Simulation summary

At the G0W0@ωB97X-D3(BJ)//ωB97X-D3(BJ) level, gaseous HtBu-amd (name: N,N'-di-tert-butylacetamidine) shows an ionization energy of occupied level 1, counted from the highest, degenerate levels grouped of 8.1 eV, an ionization energy of occupied level 2, counted from the highest, degenerate levels grouped of 8.5 eV, an ionization energy of occupied level 3, counted from the highest, degenerate levels grouped of 10.9 eV, an ionization energy of occupied level 4, counted from the highest, degenerate levels grouped of 11.4 eV, an ionization energy of occupied level 5, counted from the highest, degenerate levels grouped of 11.8 eV and an ionization energy of occupied level 6, counted from the highest, degenerate levels grouped of 12.3 eV.

At the G0W0@ωB97X-D3(BJ)//ωB97X-D3(BJ) level, gaseous InHI (name: hydridoiodoindium) (remark: not checked against measurements) shows an ionization energy of occupied level 1, counted from the highest, degenerate levels grouped of 8.1 eV, an ionization energy of occupied level 2, counted from the highest, degenerate levels grouped of 9.7 eV, an ionization energy of occupied level 3, counted from the highest, degenerate levels grouped of 9.8 eV, an ionization energy of occupied level 4, counted from the highest, degenerate levels grouped of 10.4 eV, an ionization energy of occupied level 5, counted from the highest, degenerate levels grouped of 11.1 eV and an ionization energy of occupied level 6, counted from the highest, degenerate levels grouped of 13.4 eV.

According to G0W0@ωB97X-D3(BJ)//ωB97X-D3(BJ), gaseous BaO (name: barium monoxide) has an ionization energy of occupied level 1, counted from the highest, degenerate levels grouped of 5.8 eV.

At the G0W0@ωB97X-D3(BJ)//ωB97X-D3(BJ) level, gaseous C2F3Br (name: bromotrifluoroethylene) shows an ionization energy of occupied level 1, counted from the highest, degenerate levels grouped of 10.0 eV, an ionization energy of occupied level 2, counted from the highest, degenerate levels grouped of 11.8 eV, an ionization energy of occupied level 3, counted from the highest, degenerate levels grouped of 12.6 eV, an ionization energy of occupied level 4, counted from the highest, degenerate levels grouped of 14.5 eV, an ionization energy of occupied level 5, counted from the highest, degenerate levels grouped of 16.2 eV and an ionization energy of occupied level 6, counted from the highest, degenerate levels grouped of 16.9 eV.

At the G0W0@ωB97X-D3(BJ)//ωB97X-D3(BJ) level, gaseous IrCp(C2H4)2 (name: (cyclopentadienyl)bis(ethylene)iridium) (remark: not checked against measurements) shows an ionization energy of occupied level 1, counted from the highest, degenerate levels grouped of 7.6 eV, an ionization energy of occupied level 2, counted from the highest, degenerate levels grouped of 7.8 eV, an ionization energy of occupied level 3, counted from the highest, degenerate levels grouped of 8.1 eV, an ionization energy of occupied level 4, counted from the highest, degenerate levels grouped of 9.1 eV, an ionization energy of occupied level 5, counted from the highest, degenerate levels grouped of 9.1 eV and an ionization energy of occupied level 6, counted from the highest, degenerate levels grouped of 10.5 eV.

According to G0W0@ωB97X-D3(BJ)//ωB97X-D3(BJ), gaseous SeEt2 (name: diethylselenium) has an ionization energy of occupied level 1, counted from the highest, degenerate levels grouped of 8.2 eV, an ionization energy of occupied level 2, counted from the highest, degenerate levels grouped of 10.5 eV, an ionization energy of occupied level 3, counted from the highest, degenerate levels grouped of 11.4 eV, an ionization energy of occupied level 4, counted from the highest, degenerate levels grouped of 12.8 eV, an ionization energy of occupied level 5, counted from the highest, degenerate levels grouped of 13.1 eV and an ionization energy of occupied level 6, counted from the highest, degenerate levels grouped of 13.5 eV.

According to G0W0@ωB97X-D3(BJ)//ωB97X-D3(BJ), gaseous Zr(MeCp)2Me (name: methylbis(methylcyclopentadienyl)zirconium) (remark: not checked against measurements) has an ionization energy of occupied level 1, counted from the highest, degenerate levels grouped of 5.6 eV, an ionization energy of occupied level 2, counted from the highest, degenerate levels grouped of 8.4 eV, an ionization energy of occupied level 3, counted from the highest, degenerate levels grouped of 8.6 eV, an ionization energy of occupied level 4, counted from the highest, degenerate levels grouped of 8.9 eV, an ionization energy of occupied level 5, counted from the highest, degenerate levels grouped of 9.1 eV and an ionization energy of occupied level 6, counted from the highest, degenerate levels grouped of 12.4 eV.

According to G0W0@ωB97X-D3(BJ)//ωB97X-D3(BJ), gaseous AlCl2(OCH2CF3) (name: dichloro(2,2,2-trifluoroethoxo)aluminium) has an ionization energy of occupied level 1, counted from the highest, degenerate levels grouped of 11.6 eV.

According to G0W0@ωB97X-D3(BJ)//ωB97X-D3(BJ), gaseous Ti(OiPr) (name: isopropoxotitanium) (remark: not checked against measurements; a ground state's spin is unsure) has an ionization energy of occupied level 1, counted from the highest, degenerate levels grouped of 6.5 eV, an ionization energy of occupied level 2, counted from the highest, degenerate levels grouped of 6.8 eV, an ionization energy of occupied level 3, counted from the highest, degenerate levels grouped of 9.9 eV, an ionization energy of occupied level 4, counted from the highest, degenerate levels grouped of 12.7 eV, an ionization energy of occupied level 5, counted from the highest, degenerate levels grouped of 13.3 eV and an ionization energy of occupied level 6, counted from the highest, degenerate levels grouped of 13.7 eV.

According to G0W0@ωB97X-D3(BJ)//ωB97X-D3(BJ), gaseous SnFI2 (name: fluorodiiodotin) (remark: not checked against measurements) has an ionization energy of occupied level 1, counted from the highest, degenerate levels grouped of 9.1 eV, an ionization energy of occupied level 2, counted from the highest, degenerate levels grouped of 10.2 eV, an ionization energy of occupied level 3, counted from the highest, degenerate levels grouped of 10.4 eV, an ionization energy of occupied level 4, counted from the highest, degenerate levels grouped of 10.6 eV, an ionization energy of occupied level 5, counted from the highest, degenerate levels grouped of 11.0 eV and an ionization energy of occupied level 6, counted from the highest, degenerate levels grouped of 11.4 eV.

According to G0W0@ωB97X-D3(BJ)//ωB97X-D3(BJ), gaseous MoCl5(NHMe2) (name: pentachloro(dimethylamine)molybdenum) (remark: not checked against measurements) has an ionization energy of occupied level 1, counted from the highest, degenerate levels grouped of 9.0 eV, an ionization energy of occupied level 2, counted from the highest, degenerate levels grouped of 10.3 eV, an ionization energy of occupied level 3, counted from the highest, degenerate levels grouped of 10.6 eV, an ionization energy of occupied level 4, counted from the highest, degenerate levels grouped of 11.0 eV, an ionization energy of occupied level 5, counted from the highest, degenerate levels grouped of 11.1 eV and an ionization energy of occupied level 6, counted from the highest, degenerate levels grouped of 11.2 eV.

According to G0W0@ωB97X-D3(BJ)//ωB97X-D3(BJ), gaseous MoO2Cl(OH) (name: chloro(hydroxo)dioxomolybdenum) (remark: not checked against measurements) has an ionization energy of occupied level 1, counted from the highest, degenerate levels grouped of 12.0 eV, an ionization energy of occupied level 2, counted from the highest, degenerate levels grouped of 12.2 eV, an ionization energy of occupied level 3, counted from the highest, degenerate levels grouped of 12.3 eV, an ionization energy of occupied level 4, counted from the highest, degenerate levels grouped of 12.6 eV, an ionization energy of occupied level 5, counted from the highest, degenerate levels grouped of 12.9 eV and an ionization energy of occupied level 6, counted from the highest, degenerate levels grouped of 13.5 eV.

At the G0W0@ωB97X-D3(BJ)//ωB97X-D3(BJ) level, gaseous Ir(CO) (name: carbonyliridium) (remark: not checked against measurements) shows an ionization energy of occupied level 1, counted from the highest, degenerate levels grouped of 8.2 eV, an ionization energy of occupied level 2, counted from the highest, degenerate levels grouped of 8.8 eV, an ionization energy of occupied level 3, counted from the highest, degenerate levels grouped of 9.0 eV, an ionization energy of occupied level 4, counted from the highest, degenerate levels grouped of 9.2 eV, an ionization energy of occupied level 5, counted from the highest, degenerate levels grouped of 9.7 eV and an ionization energy of occupied level 6, counted from the highest, degenerate levels grouped of 10.2 eV.

According to G0W0@ωB97X-D3(BJ)//ωB97X-D3(BJ), gaseous CHCl (name: chloromethylene) (remark: a ground state's spin is unsure) has an ionization energy of occupied level 1, counted from the highest, degenerate levels grouped of 9.8 eV, an ionization energy of occupied level 2, counted from the highest, degenerate levels grouped of 13.6 eV, an ionization energy of occupied level 3, counted from the highest, degenerate levels grouped of 13.9 eV and an ionization energy of occupied level 4, counted from the highest, degenerate levels grouped of 15.9 eV.

At the G0W0@ωB97X-D3(BJ)//ωB97X-D3(BJ) level, gaseous Cr(CO)4(SMe2) (name: tetracarbonyl(dimethyl sulfide)chromium) (remark: not checked against measurements) shows an ionization energy of occupied level 1, counted from the highest, degenerate levels grouped of 7.1 eV, an ionization energy of occupied level 2, counted from the highest, degenerate levels grouped of 7.4 eV, an ionization energy of occupied level 3, counted from the highest, degenerate levels grouped of 10.3 eV, an ionization energy of occupied level 4, counted from the highest, degenerate levels grouped of 12.8 eV, an ionization energy of occupied level 5, counted from the highest, degenerate levels grouped of 13.4 eV and an ionization energy of occupied level 6, counted from the highest, degenerate levels grouped of 13.5 eV.

According to G0W0@ωB97X-D3(BJ)//ωB97X-D3(BJ), gaseous BaS (name: barium monosulfide) has an ionization energy of occupied level 1, counted from the highest, degenerate levels grouped of 5.9 eV.

At the G0W0@ωB97X-D3(BJ)//ωB97X-D3(BJ) level, gaseous NbF4Cl (name: chlorotetrafluoroniobium) (remark: not checked against measurements) shows an ionization energy of occupied level 1, counted from the highest, degenerate levels grouped of 13.1 eV, an ionization energy of occupied level 2, counted from the highest, degenerate levels grouped of 13.4 eV, an ionization energy of occupied level 3, counted from the highest, degenerate levels grouped of 14.5 eV, an ionization energy of occupied level 4, counted from the highest, degenerate levels grouped of 14.9 eV, an ionization energy of occupied level 5, counted from the highest, degenerate levels grouped of 15.3 eV and an ionization energy of occupied level 6, counted from the highest, degenerate levels grouped of 15.5 eV.

At the G0W0@ωB97X-D3(BJ)//ωB97X-D3(BJ) level, gaseous YCl2(OtBu) (name: (tert-butoxo)dichloroyttrium) (remark: not checked against measurements) shows an ionization energy of occupied level 1, counted from the highest, degenerate levels grouped of 10.6 eV, an ionization energy of occupied level 2, counted from the highest, degenerate levels grouped of 11.3 eV, an ionization energy of occupied level 3, counted from the highest, degenerate levels grouped of 11.5 eV, an ionization energy of occupied level 4, counted from the highest, degenerate levels grouped of 11.9 eV, an ionization energy of occupied level 5, counted from the highest, degenerate levels grouped of 12.2 eV and an ionization energy of occupied level 6, counted from the highest, degenerate levels grouped of 12.8 eV.

At the G0W0@ωB97X-D3(BJ)//ωB97X-D3(BJ) level, gaseous Ge(SiH3)2 (name: bis(silyl)germanium) shows an ionization energy of occupied level 1, counted from the highest, degenerate levels grouped of 8.7 eV, an ionization energy of occupied level 2, counted from the highest, degenerate levels grouped of 9.4 eV, an ionization energy of occupied level 3, counted from the highest, degenerate levels grouped of 12.3 eV, an ionization energy of occupied level 4, counted from the highest, degenerate levels grouped of 12.8 eV, an ionization energy of occupied level 5, counted from the highest, degenerate levels grouped of 15.3 eV and an ionization energy of occupied level 6, counted from the highest, degenerate levels grouped of 17.4 eV.

At the G0W0@ωB97X-D3(BJ)//ωB97X-D3(BJ) level, gaseous MgH(vinyl) (name: hydrido(vinyl)magnesium) shows an ionization energy of occupied level 1, counted from the highest, degenerate levels grouped of 9.5 eV.

At the G0W0@ωB97X-D3(BJ)//ωB97X-D3(BJ) level, gaseous HfCp2(NH2)2 (name: diamidobis(cyclopentadienyl)hafnium) (remark: not checked against measurements) shows an ionization energy of occupied level 1, counted from the highest, degenerate levels grouped of 7.6 eV, an ionization energy of occupied level 2, counted from the highest, degenerate levels grouped of 8.5 eV, an ionization energy of occupied level 3, counted from the highest, degenerate levels grouped of 8.9 eV, an ionization energy of occupied level 4, counted from the highest, degenerate levels grouped of 9.1 eV, an ionization energy of occupied level 5, counted from the highest, degenerate levels grouped of 9.3 eV and an ionization energy of occupied level 6, counted from the highest, degenerate levels grouped of 11.7 eV.

At the G0W0@ωB97X-D3(BJ)//ωB97X-D3(BJ) level, gaseous Co(CO)2(NO)(SMe2) (name: dicarbonyl(dimethyl sulfide)(nitrosyl)cobalt) (remark: not checked against measurements; spin-contaminated) shows an ionization energy of occupied level 1, counted from the highest, degenerate levels grouped of 7.6 eV, an ionization energy of occupied level 2, counted from the highest, degenerate levels grouped of 7.7 eV, an ionization energy of occupied level 3, counted from the highest, degenerate levels grouped of 8.3 eV, an ionization energy of occupied level 4, counted from the highest, degenerate levels grouped of 8.3 eV, an ionization energy of occupied level 5, counted from the highest, degenerate levels grouped of 8.5 eV and an ionization energy of occupied level 6, counted from the highest, degenerate levels grouped of 8.6 eV.

At the G0W0@ωB97X-D3(BJ)//ωB97X-D3(BJ) level, gaseous Fe(C6H6) (name: (benzene)iron) (remark: not checked against measurements; spin-contaminated) shows an ionization energy of occupied level 1, counted from the highest, degenerate levels grouped of 5.8 eV, an ionization energy of occupied level 2, counted from the highest, degenerate levels grouped of 5.9 eV, an ionization energy of occupied level 3, counted from the highest, degenerate levels grouped of 7.0 eV, an ionization energy of occupied level 4, counted from the highest, degenerate levels grouped of 7.3 eV, an ionization energy of occupied level 5, counted from the highest, degenerate levels grouped of 7.5 eV and an ionization energy of occupied level 6, counted from the highest, degenerate levels grouped of 10.0 eV.

At the G0W0@ωB97X-D3(BJ)//ωB97X-D3(BJ) level, gaseous GaH3(AsH3) (name: (arsine)trihydridogallium) shows an ionization energy of occupied level 1, counted from the highest, degenerate levels grouped of 10.5 eV.

At the G0W0@ωB97X-D3(BJ)//ωB97X-D3(BJ) level, gaseous PH2Ph (name: phenylphosphine) shows an ionization energy of occupied level 1, counted from the highest, degenerate levels grouped of 9.4 eV, an ionization energy of occupied level 2, counted from the highest, degenerate levels grouped of 9.7 eV, an ionization energy of occupied level 3, counted from the highest, degenerate levels grouped of 11.9 eV, an ionization energy of occupied level 4, counted from the highest, degenerate levels grouped of 12.4 eV, an ionization energy of occupied level 5, counted from the highest, degenerate levels grouped of 12.6 eV and an ionization energy of occupied level 6, counted from the highest, degenerate levels grouped of 13.8 eV.

According to G0W0@ωB97X-D3(BJ)//ωB97X-D3(BJ), gaseous Mg(allyl)2 (name: bis(allyl)magnesium) has an ionization energy of occupied level 1, counted from the highest, degenerate levels grouped of 7.8 eV.

According to G0W0@ωB97X-D3(BJ)//ωB97X-D3(BJ), gaseous GeF4(NHMe2) (name: (dimethylamine)tetrafluorogermanium) has an ionization energy of occupied level 1, counted from the highest, degenerate levels grouped of 12.4 eV, an ionization energy of occupied level 2, counted from the highest, degenerate levels grouped of 13.9 eV, an ionization energy of occupied level 3, counted from the highest, degenerate levels grouped of 14.4 eV, an ionization energy of occupied level 4, counted from the highest, degenerate levels grouped of 14.5 eV, an ionization energy of occupied level 5, counted from the highest, degenerate levels grouped of 14.8 eV and an ionization energy of occupied level 6, counted from the highest, degenerate levels grouped of 14.9 eV.

At the G0W0@ωB97X-D3(BJ)//ωB97X-D3(BJ) level, gaseous Ru(CO)4(CNMe) (name: tetracarbonyl(methyl isocyanide)ruthenium) (remark: not checked against measurements) shows an ionization energy of occupied level 1, counted from the highest, degenerate levels grouped of 7.7 eV, an ionization energy of occupied level 2, counted from the highest, degenerate levels grouped of 9.5 eV, an ionization energy of occupied level 3, counted from the highest, degenerate levels grouped of 13.4 eV, an ionization energy of occupied level 4, counted from the highest, degenerate levels grouped of 13.5 eV, an ionization energy of occupied level 5, counted from the highest, degenerate levels grouped of 14.6 eV and an ionization energy of occupied level 6, counted from the highest, degenerate levels grouped of 15.2 eV.

At the G0W0@ωB97X-D3(BJ)//ωB97X-D3(BJ) level, gaseous PH2(OEt) (name: ethoxyphosphine) shows an ionization energy of occupied level 1, counted from the highest, degenerate levels grouped of 10.0 eV, an ionization energy of occupied level 2, counted from the highest, degenerate levels grouped of 11.0 eV, an ionization energy of occupied level 3, counted from the highest, degenerate levels grouped of 12.2 eV, an ionization energy of occupied level 4, counted from the highest, degenerate levels grouped of 13.1 eV, an ionization energy of occupied level 5, counted from the highest, degenerate levels grouped of 14.1 eV and an ionization energy of occupied level 6, counted from the highest, degenerate levels grouped of 14.4 eV.

According to G0W0@ωB97X-D3(BJ)//ωB97X-D3(BJ), gaseous SnF4(OH2) (name: aquatetrafluorotin) has an ionization energy of occupied level 1, counted from the highest, degenerate levels grouped of 14.7 eV.

According to G0W0@ωB97X-D3(BJ)//ωB97X-D3(BJ), gaseous SiH2(NHtBu) (name: (tert-butylamido)dihydridosilicon) (remark: not checked against measurements) has an ionization energy of occupied level 1, counted from the highest, degenerate levels grouped of 7.4 eV, an ionization energy of occupied level 2, counted from the highest, degenerate levels grouped of 9.5 eV, an ionization energy of occupied level 3, counted from the highest, degenerate levels grouped of 10.3 eV, an ionization energy of occupied level 4, counted from the highest, degenerate levels grouped of 11.8 eV, an ionization energy of occupied level 5, counted from the highest, degenerate levels grouped of 11.9 eV and an ionization energy of occupied level 6, counted from the highest, degenerate levels grouped of 12.2 eV.

At the G0W0@ωB97X-D3(BJ)//ωB97X-D3(BJ) level, gaseous PEt3 (name: triethylphosphine) shows an ionization energy of occupied level 1, counted from the highest, degenerate levels grouped of 8.5 eV, an ionization energy of occupied level 2, counted from the highest, degenerate levels grouped of 10.8 eV, an ionization energy of occupied level 3, counted from the highest, degenerate levels grouped of 12.5 eV, an ionization energy of occupied level 4, counted from the highest, degenerate levels grouped of 12.9 eV, an ionization energy of occupied level 5, counted from the highest, degenerate levels grouped of 13.1 eV and an ionization energy of occupied level 6, counted from the highest, degenerate levels grouped of 13.8 eV.